BiCu3InNi (No. 156) by DFT (LDA) -> D(E) averaged from about 0.2 eV below to about 0.2 eV above EF 0.425 states/eV per atom
FeIr2Ga3 (P4/mmm) by WC -> D(E) averaged from about 0.2 eV below to about 0.2 eV above EF 0.404 states/eV per atom
FePt2Ga (I4/mmm), +1% uniaxial strain along [001] by DFT-r2SCAN -> D(E) averaged from about 0.2 eV below to about 0.2 eV above EF 0.338 states/eV per atom, Fermi velocity averaged over the Fermi surface 6.435 10⁵ m/s, spin polarization near EF -35.40 %, maximum local spin moment 3.127 μ_B
AgV7 (No. 139) by r2SCAN+rVV10 (remark: doubtful: the average over energy may be far from the value at the Fermi level itself, and can even change the other way) -> D(E) averaged from about 0.2 eV below to about 0.2 eV above EF 1.007 states/eV per atom
Ni3O (No. 182), same cell size and shape as Ni3N by DFT-PBEsol -> D(E) averaged from about 0.2 eV below to about 0.2 eV above EF 1.302 states/eV per atom, spin polarization near EF 5.30 %, elastic stiffness coefficient c11 226.0 GPa, elastic stiffness coefficient c12 340.8 GPa, elastic stiffness coefficient c13 209.4 GPa, elastic stiffness coefficient c33 287.5 GPa
BaPbAu2As2 (P-3m1), +1.6% biaxial strain in the (11-20) plane by DFT-r2SCAN -> D(E) averaged from about 0.2 eV below to about 0.2 eV above EF 0.157 states/eV per atom, strain energy per atom 3.671 meV per atom, mean biaxial stress (tension positive) 1.476 GPa
In8W (No. 139) by DFT-HSE06 -> D(E) averaged from about 0.2 eV below to about 0.2 eV above EF 0.547 states/eV per atom
ZrNi7 (P-6m2) by GAM -> D(E) averaged from about 0.2 eV below to about 0.2 eV above EF 1.466 states/eV per atom, spin polarization near EF -69.44 %, maximum local spin moment 0.676 μ_B
B2CRh2Y (No. 139), external pressure of 20 GPa by optB88-vdW -> D(E) averaged from about 0.2 eV below to about 0.2 eV above EF 0.323 states/eV per atom
Ru3Pt (Imm2), +4.5% shear strain between [100] and [010] by DFT-r2SCAN -> D(E) averaged from about 0.2 eV below to about 0.2 eV above EF 1.028 states/eV per atom, Fermi velocity averaged over the Fermi surface 3.980 10⁵ m/s, strain energy per atom 10.06 meV per atom, shear stress 5.166 GPa
Fe2Mn3Ni2 (No. 44), external pressure of 15 GPa by DFT-HSE06 -> D(E) averaged from about 0.2 eV below to about 0.2 eV above EF 0.262 states/eV per atom, spin polarization near EF -30.68 %, maximum local spin moment 3.607 μ_B
Cr5Se4 (I4/m) by DFT-PBEsol -> D(E) averaged from about 0.2 eV below to about 0.2 eV above EF 0.991 states/eV per atom
CrIrTiZn (No. 216), uniaxial strain ∥ [001]: -3% by WC -> D(E) averaged from about 0.2 eV below to about 0.2 eV above EF 0.275 states/eV per atom, Fermi velocity averaged over the Fermi surface 2.166 10⁵ m/s, spin polarization near EF -66.39 %, maximum local spin moment 2.611 μ_B, magnetocrystalline anisotropy energy (positive for an easy axis) -0.119 meV per atom, magnetocrystalline anisotropy energy density (positive for an easy axis) -1.398 MJ/m³
NV4 (No. 221), biaxial ε∥ = +0.5%, (110) plane by DFT-PBEsol -> D(E) averaged from about 0.2 eV below to about 0.2 eV above EF 1.224 states/eV per atom, strain energy per atom -0.018 meV per atom, mean biaxial stress (tension positive) -0.213 GPa
hcp elemental tantalum by DFT (LDA) -> D(E) averaged from about 0.2 eV below to about 0.2 eV above EF 1.221 states/eV per atom, Fermi velocity averaged over the Fermi surface 5.149 10⁵ m/s, relative energy vs. the Pm-3n polymorph 244.2 meV per atom
Co2Ni4Pd (No. 107) by DFT-r2SCAN -> D(E) averaged from about 0.2 eV below to about 0.2 eV above EF 0.990 states/eV per atom, spin polarization near EF -71.78 %, maximum local spin moment 1.992 μ_B